Computed values

| Formula | Space group | Case | Theory | Remark | Result |
|---|---|---|---|---|---|
| A15 PtCr3 | - | +0.75% isotropic strain within the (111) plane | r²SCAN | - | density of electronic states g(E) within roughly 0.2 eV on either side of the Fermi level 1.418 states/eV per atom; E(ε) − E(0) 1.078 meV atom⁻¹; mean in-plane stress σ∥ (positive = tensile) 1.903 GPa |
| RuNiLaBaO6 | I-4, tetragonal | - | r²SCAN | - | mean atomic volume 12.5 A^3/atom |
| NiCo2TiSi5 | P3m1, trigonal | - | r²SCAN | - | mean atomic volume 13.2 A^3/atom |
| LuCs3F6 | Fm-3m, cubic | - | PBE0 | - | calculated energy band gap 8.32 eV |
| LaCoO3 | R-3c | +0.5% biaxial strain in the (0001) plane | LDA | - | density of electronic states g(E) within roughly 0.2 eV on either side of the Fermi level 0.653 states/eV per atom |
| ZrSnSe3Te | Pm, monoclinic | - | r2SCAN+rVV10 | - | mean atomic volume 28.1 A^3/atom |
| C4O6 | P2_1/c, monoclinic | - | LMBJ | doubtful | hole effective mass (harmonic mean over directions) 7.135 m₀ |
| GaSrSiH | P3m1, trigonal | +1.2% isotropic strain within the (10-10) plane | r²SCAN | - | electron effective mass 0.27 m₀ |